compound; method; remark; electronic dielectric constant; static dielectric constant
amorphous Sb50S50; r²SCAN+rVV10; a learned potential made the glass; 10.5; 25.2
glassy Ta-Hf-O (cation ratio Ta:Hf = 51:49); r²SCAN+rVV10; a learned potential made the glass; 4.41; 20.6
glassy Si0.657N0.343:H (33 at.% H, ρ = 2.417 g/cm³); r²SCAN+rVV10; a learned potential made the glass; 8.05; 11.9
amorphous Hf60Y22Al18 oxynitride with 20% N; r²SCAN+rVV10; a learned potential made the glass; 4.55; 19.6
glassy Al-Si-O (cation ratio Al:Si = 60:40); r²SCAN+rVV10; a learned potential made the glass; 2.53; 6.45
glassy Si0.672N0.328:H (36 at.% H, ρ = 2.066 g/cm³); r²SCAN+rVV10; a learned potential made the glass; 5.58; 7.87
glassy (Hf0.64Si0.36)O2; r²SCAN+rVV10; a learned potential made the glass; 3.53; 13.0
glassy Si0.221B0.147C0.632:H (32 at.% H, ρ = 2.327 g/cm³); r²SCAN+rVV10; a learned potential made the glass; 5.81; 7.83